## SnPdBaSi₂ in I4mm, #107, using the BaPdGeSi₂ cell parameters
GGA-PBEsol results
mean density of states in a window of roughly ±0.2 eV centred on EF: 0.321 states/eV per atom
intraband plasma frequency ωp (isotropic average): 5.019 eV
Drude plasma frequency for light polarized in the basal plane: 5.517 eV
intraband plasma frequency ωp (E ∥ c): 3.832 eV
product of resistivity and electron mean free path, averaged over directions: 15.64 10⁻¹⁶ Ω m²
ab-plane ρ × λ: 13.16 10⁻¹⁶ Ω m²

## GaMn₄C in I422, #97
GGA-PBEsol results
remark: not the ground state; doubtful
mean density of states in a window of roughly ±0.2 eV centred on EF: 1.007 states/eV per atom

## C54 TiSi₂, (100) plane strained biaxially by -0.8%
HSE results
mean density of states in a window of roughly ±0.2 eV centred on EF: 0.276 states/eV per atom

## Au₂Nb₃ in I4/mmm, #139
r²SCAN-L results
mean density of states in a window of roughly ±0.2 eV centred on EF: 0.702 states/eV per atom

## TiTaSi2 in Immm
rev-vdW-DF2 results
mean density of states in a window of roughly ±0.2 eV centred on EF: 0.461 states/eV per atom
average Fermi velocity: 5.613 10⁵ m/s

## Ir₄Cu₃Ge₂ in P-3m1, #164
rVV10 results
mean density of states in a window of roughly ±0.2 eV centred on EF: 0.577 states/eV per atom

## Sc3Li2Zn in P4/mmm
r²SCAN results
mean density of states in a window of roughly ±0.2 eV centred on EF: 1.101 states/eV per atom
isotropic shear modulus μ (Hill approximation): 23.80 GPa
VRH Young's modulus: 60.82 GPa
elastic stiffness constant C11: 69.63 GPa
elastic stiffness constant C12: 41.56 GPa
elastic stiffness constant C13: 34.37 GPa

## Mo₄CoNb in Cmmm, #65
r²SCAN results
mean density of states in a window of roughly ±0.2 eV centred on EF: 0.816 states/eV per atom
spin polarisation near the Fermi level: 15.16 %
maximum spin magnetic moment on a single atom: 1.917 Bohr magnetons

## Ga₅MoSc₂ in I4mm, #107
r²SCAN results
mean density of states in a window of roughly ±0.2 eV centred on EF: 0.404 states/eV per atom

## MoAl in P4/nmm
r²SCAN results
mean density of states in a window of roughly ±0.2 eV centred on EF: 0.450 states/eV per atom
average Fermi velocity: 4.903 10⁵ m/s
isotropic shear modulus μ (Hill approximation): 109.0 GPa
VRH Young's modulus: 271.7 GPa
elastic stiffness constant C11: 307.7 GPa
elastic stiffness constant C12: 99.31 GPa

## Al₄FeMn₃ in P4/mmm, #123
LDA (VWN) results
mean density of states in a window of roughly ±0.2 eV centred on EF: 0.789 states/eV per atom
spin polarisation near the Fermi level: -54.33 %
maximum spin magnetic moment on a single atom: 1.990 Bohr magnetons

## LuPd2Ga2 in I4/mmm
WC results
mean density of states in a window of roughly ±0.2 eV centred on EF: 0.605 states/eV per atom

## NiCoZr₂ in P2₁/m, #11, under 4 GPa pressure
r²SCAN-L results
mean density of states in a window of roughly ±0.2 eV centred on EF: 0.825 states/eV per atom

## SnZrHfTe₆ in P3m1, #156
BEEF-vdW results
mean density of states in a window of roughly ±0.2 eV centred on EF: 0.289 states/eV per atom

## Pd₂InAu₂Sb in P-4m2, #115
HSE results
mean density of states in a window of roughly ±0.2 eV centred on EF: 0.405 states/eV per atom

## AgPt₃Ca₂ in R-3m, #166
r²SCAN+SOC results
mean density of states in a window of roughly ±0.2 eV centred on EF: 0.542 states/eV per atom

## ZrYBa₂O₆ in C2/m, #12
r²SCAN results
mean density of states in a window of roughly ±0.2 eV centred on EF: 1.031 states/eV per atom

## CdNi₂Ba in R-3m, #166
WC results
mean density of states in a window of roughly ±0.2 eV centred on EF: 0.674 states/eV per atom
average Fermi velocity: 4.463 10⁵ m/s

## PtMg₂Si in P6₃/mmc, #194, using the Mg₂PtAl cell parameters
r²SCAN results
mean density of states in a window of roughly ±0.2 eV centred on EF: 0.227 states/eV per atom

## NiFeHf₄ in P4/mmm, #123
HSE12 results
mean density of states in a window of roughly ±0.2 eV centred on EF: 0.675 states/eV per atom

## Ga3AlN3Sb in Cm
GGA-PBEsol results
mean density of states in a window of roughly ±0.2 eV centred on EF: 0.052 states/eV per atom

## Sr2Au in Fm-3m, on the lattice of Sr2Ir
N12 results
mean density of states in a window of roughly ±0.2 eV centred on EF: 0.960 states/eV per atom
average Fermi velocity: 4.074 10⁵ m/s

## Ti₃WC₄ in I4/mmm, #139
mBEEF results
mean density of states in a window of roughly ±0.2 eV centred on EF: 0.279 states/eV per atom

## Au₂Ge₂BiSb in Pm, #6, under uniaxial strain of -0.5% in the [001] direction
HSEsol results
remark: doubtful: it relaxed to a cell whose proportions differ from the given one's by over 8%
mean density of states in a window of roughly ±0.2 eV centred on EF: 0.382 states/eV per atom
strain energy: 0.215 meV per atom
uniaxial stress (+ tensile, − compressive): -0.378 GPa

## L12 Pt₃Fe in Pm-3m, #221, (001) plane strained biaxially by -0.8%
r²SCAN+rVV10 results
remark: not the ground state
mean density of states in a window of roughly ±0.2 eV centred on EF: 0.748 states/eV per atom
average Fermi velocity: 4.211 10⁵ m/s
spin polarisation near the Fermi level: -26.11 %
maximum spin magnetic moment on a single atom: 3.506 Bohr magnetons
measured: unstrained Pt3Fe (Cu3Au type, Pm-3m): ordered moment 3.3 μB (for Fe, atomically ordered, neutron diffraction)

## Zr2ZnN in Cmcm
r²SCAN+D3(BJ)+SOC results
mean density of states in a window of roughly ±0.2 eV centred on EF: 0.448 states/eV per atom

## Mo₅V₂Ta in I4/mmm, #139
LDA (VWN) results
mean density of states in a window of roughly ±0.2 eV centred on EF: 0.560 states/eV per atom

## In₂Au in Fm-3m, #225, +1.6% axial strain along [111] at fixed cross-section
r²SCAN+SOC results
mean density of states in a window of roughly ±0.2 eV centred on EF: 0.336 states/eV per atom
average Fermi velocity: 11.35 10⁵ m/s
strain energy: 1.419 meV per atom
uniaxial stress (+ tensile, − compressive): 1.408 GPa

## Sc₂LaBaO₆ in Fm-3m, #225
HSE results
mean density of states in a window of roughly ±0.2 eV centred on EF: 0.549 states/eV per atom
isotropic shear modulus μ (Hill approximation): 71.75 GPa
VRH Young's modulus: 185.5 GPa
elastic stiffness constant C11: 270.6 GPa
elastic stiffness constant C12: 88.34 GPa
elastic stiffness constant C44: 61.11 GPa

## WGe₂ in I4/mmm, #139
optB88-vdW results
mean density of states in a window of roughly ±0.2 eV centred on EF: 0.323 states/eV per atom
average Fermi velocity: 4.467 10⁵ m/s

## AuMgSr₂ in R3m, #160
HSE results
mean density of states in a window of roughly ±0.2 eV centred on EF: 0.593 states/eV per atom
average Fermi velocity: 5.668 10⁵ m/s

## V4FeW3 in Im-3m
GGA-PBEsol results
mean density of states in a window of roughly ±0.2 eV centred on EF: 0.542 states/eV per atom